Calculated properties

formula, case, functional, remark, "avg. cation Bader charge, cation layer no. 1 from surface, avg. of both faces [e]", "avg. cation Bader charge, cation layer no. 2 from surface, avg. of both faces [e]", "avg. cation Bader charge, cation layer no. 3 from surface, avg. of both faces [e]", "avg. cation Bader charge, cation layer no. 4 from surface, avg. of both faces [e]"
a free-standing (112) film of 8 cation layers cut from tetragonal (P42/nmc) HfO2, "indexed on a 3.6 × 3.6 × 5.2 Å cell, with 1 HF taken up on each face per 36 Å² cell", r2SCAN+rVV10, not checked against measurements; it may have no barrier to the lower form; only metastable, 2.64, 2.64, 2.68, 2.67